Simulation summary

Ba3NiIr (R3m, No. 160) | r²SCAN+rVV10 | ΔE_f: -0.11 eV/atom
SrRuIr2B2 (Cmmm, No. 65) | DFT (r2SCAN) | ΔE_f: -0.47 eV/atom
AcCuPb (P63/mmc, No. 194) | DFT (r2SCAN) | ΔE_f: -0.50 eV/atom
Th3Ir3Sn2Ge (Amm2, No. 38) | DFT (PBEsol) | ΔE_f: -0.90 eV/atom
Na2ThP2 (P63/mmc, No. 194) | DFT (r2SCAN) | ΔE_f: -0.93 eV/atom
Pt2AuGa (P2/m, No. 10) | DFT (r2SCAN) | ΔE_f: -0.36 eV/atom
SrNi4Ga2 (P42/mnm) | DFT (r2SCAN) | ΔE_f: -0.25 eV/atom
NaMgSbO4 (P-1, No. 2) | DFT (r2SCAN) | ΔE_f: -2.08 eV/atom
BeSnI4 (Cm) | HSE06+D3 | ΔE_f: -0.51 eV/atom
K3BP2 (Immm, No. 71) | r²SCAN+rVV10 | ΔE_f: -0.53 eV/atom
ZrNbCo2As2 (P21/m, No. 11) | DFT (r2SCAN) | ΔE_f: -0.67 eV/atom
Rh4As2P3Te3 (P1, No. 1) | DFT (r2SCAN) | ΔE_f: -0.55 eV/atom